Calculated properties

SrCd2As2 in #164 by r²SCAN+SOC (remark: The undoped crystal's own electrons and holes change the coefficient by 10 μV/K or more up to 10¹⁸ per cm³ at 900 K, and the second set's often at heavier doping and lower temperature too. Those values hang on the gap, and on giving electrons and holes the same relaxation time. r2SCAN usually makes a gap too narrow. HSE06 gives these bands a gap of 0.84 eV) → intrinsic carrier concentration at 600 K 1.8e+16 cm^-3, intrinsic carrier concentration at 900 K 3.8e+17 cm^-3
FeSi-type RhGe by HSE06+SOC → intrinsic carrier concentration at room temperature 3.4e+20 cm^-3, intrinsic carrier concentration at 600 K 4.1e+20 cm^-3, intrinsic carrier concentration at 900 K 5.4e+20 cm^-3
Pd5InAs in #123 by r²SCAN+SOC (remark: The undoped crystal's own electrons and holes change the coefficient by 10 μV/K or more up to 10²⁰ per cm³ at 300 K, up to 10²¹ at 600 K and up to 10²¹ at 900 K, and the second set's often at heavier doping and lower temperature too. Those values, of which some even have their sign reversed, hang on the overlap, and on giving electrons and holes the same relaxation time. r2SCAN can close a real gap) → intrinsic carrier concentration at room temperature 1.7e+21 cm^-3, intrinsic carrier concentration at 600 K 1.8e+21 cm^-3, intrinsic carrier concentration at 900 K 1.9e+21 cm^-3
MgP2 in #96 by r²SCAN+SOC → intrinsic carrier concentration at 900 K 1.2e+16 cm^-3
CuAu-ordered GaAlAs2 in P-4m2 by r²SCAN+SOC → intrinsic carrier concentration at 900 K 8.7e+15 cm^-3
AgScSnS4 in #74 by r²SCAN+SOC (remark: The undoped crystal's own electrons and holes change the coefficient by 10 μV/K or more up to 10¹⁹ per cm³ at 600 K and up to 10²⁰ at 900 K, and the second set's often at heavier doping and lower temperature too. Those values, of which some even have their sign reversed, hang on the gap, and on giving electrons and holes the same relaxation time. r2SCAN usually makes a gap too narrow. HSE06 gives these bands a gap of 0.92 eV) → intrinsic carrier concentration at room temperature 9.9e+15 cm^-3, intrinsic carrier concentration at 600 K 1.1e+18 cm^-3, intrinsic carrier concentration at 900 K 8e+18 cm^-3
La3Ta2N5Se2 in #139 by HSE06+SOC → intrinsic carrier concentration at 600 K 3.3e+16 cm^-3, intrinsic carrier concentration at 900 K 6.4e+17 cm^-3
Fe3Al2Si3 in #2 by r²SCAN+SOC (remark: The undoped crystal's own electrons and holes change the coefficient by 10 μV/K or more up to 10¹⁹ per cm³ at 600 K and up to 10²⁰ at 900 K, and the second set's often at heavier doping and lower temperature too. Those values hang on the gap, and on giving electrons and holes the same relaxation time. HSE06 gives these bands a gap of 1.00 eV) → intrinsic carrier concentration at room temperature 4e+16 cm^-3, intrinsic carrier concentration at 600 K 8.1e+18 cm^-3, intrinsic carrier concentration at 900 K 6.6e+19 cm^-3
TiNb3O6 in #148 by HSE06+SOC → intrinsic carrier concentration at 900 K 2.1e+17 cm^-3
2H-CuInO2 by HSE06+SOC → intrinsic carrier concentration at 900 K 6.7e+15 cm^-3
YNb3S6 in #193 by HSE06+SOC → intrinsic carrier concentration at 600 K 1.3e+16 cm^-3, intrinsic carrier concentration at 900 K 4.2e+17 cm^-3
O3-NaRhO2 in #166 by r²SCAN+SOC (remark: The undoped crystal's own electrons and holes change the coefficient by 10 μV/K or more up to 10¹⁸ per cm³ at 900 K, and the second set's often at heavier doping and lower temperature too. Those values hang on the gap, and on giving electrons and holes the same relaxation time. r2SCAN usually makes a gap too narrow. HSE06 gives these bands a gap of 3.22 eV; The holes are so heavy that they may hop rather than move in bands, which the calculation assumes) → intrinsic carrier concentration at 900 K 3.6e+16 cm^-3
Ba2Ca2BiSbO in #107 by HSE06+SOC → intrinsic carrier concentration at room temperature 2e+15 cm^-3, intrinsic carrier concentration at 600 K 2.9e+17 cm^-3, intrinsic carrier concentration at 900 K 2.1e+18 cm^-3
ZnGeAsP in R3m by r²SCAN+SOC (remark: The undoped crystal's own electrons and holes change the coefficient by 10 μV/K or more up to 10²⁰ per cm³ at 300 K, up to 10²⁰ at 600 K and up to 10²⁰ at 900 K, and the second set's often at heavier doping and lower temperature too. Those values, of which some even have their sign reversed, hang on the overlap, and on giving electrons and holes the same relaxation time. r2SCAN can close a real gap. HSE06 gives these bands a gap of 0.04 eV) → intrinsic carrier concentration at room temperature 2.1e+19 cm^-3, intrinsic carrier concentration at 600 K 5.6e+19 cm^-3, intrinsic carrier concentration at 900 K 1e+20 cm^-3
HgAsP in #160 by HSE06+SOC → intrinsic carrier concentration at 600 K 6.8e+16 cm^-3, intrinsic carrier concentration at 900 K 1.3e+18 cm^-3
In2HfS3 in #11 by r²SCAN+SOC (remark: The undoped crystal's own electrons and holes change the coefficient by 10 μV/K or more up to 10¹⁹ per cm³ at 300 K, up to 10²⁰ at 600 K and up to 10²⁰ at 900 K, and the second set's often at heavier doping and lower temperature too. Those values, of which some even have their sign reversed, hang on the gap, and on giving electrons and holes the same relaxation time. r2SCAN usually makes a gap too narrow. HSE06 gives these bands a gap of 0.11 eV) → intrinsic carrier concentration at room temperature 8.6e+18 cm^-3, intrinsic carrier concentration at 600 K 3.1e+19 cm^-3, intrinsic carrier concentration at 900 K 6.6e+19 cm^-3